[r2SCAN+rVV10] NiSi2(110)/FE-HfO2(001) (Pca2_1)/NiSi2(110) junction at zero bias (short circuit), 8 cation planes thick, fluorite-type NiSi2 strained to fit the film, abrupt single-domain model, polarization counted from cubic fluorite, polarized from bottom to top, with one O moved from the film's outermost layer into the electrode at the top interface, one per 79 Å², neutral cell (remark: not checked against measurements): distance from the removed atom's site to the nearest silicon after ionic relaxation = 1.57 angstrom, distance from the removed atom's site to the nearest oxygen after ionic relaxation = 1.96 angstrom, distance from the removed atom's site to the nearest nickel after ionic relaxation = 2.56 angstrom, distance from the removed atom's site to the nearest hafnium after ionic relaxation = 1.87 angstrom, relaxed distance from the displaced O to its nearest Si neighbor = 1.67 angstrom, relaxed distance from the displaced O to its nearest Ni neighbor = 1.89 angstrom